DFT results

hydroxylated α-cristobalite SiO₂(101) (single silanols, 4.9 OH/nm²), reaction O-SiMe(NMe2)2* + H2O → O-SiMe(NMe2)(OH)* + HNMe2 (co-reactant's ligand exchange; following O-H* + SiMe(NMe2)3 → O-SiMe(NMe2)2* + HNMe2; the grafted Si is bonded to one O of the surface), 1.63 nm² supercell | r²SCAN+rVV10 (remark: not checked against measurements; includes a rearrangement after desorption; the by-product is still bonded) | desorption energy of the gas-phase product: -0.26 eV
bare m-ZrO₂(1̄11) surface, etch step *OH + *OH → *O + H2O(g) (H2O forming from OH and a neighbouring OH; once the site has reacted with 2 HF), 1.33 nm² surface cell | r²SCAN+rVV10 (remark: not checked against measurements; a better way to the gas may need less) | product desorption energy: 1.84 eV
H-Si(111) surface with each top Si atom singly terminated, etch step (*Si)3SiH + Br(g) → (*Si)3Si• + HBr(g) (Br• taking H), 1.15 nm² surface cell | r²SCAN+rVV10 (remark: not checked against measurements; the product is barely a minimum) | desorption energy of the gas-phase product: 0.30 eV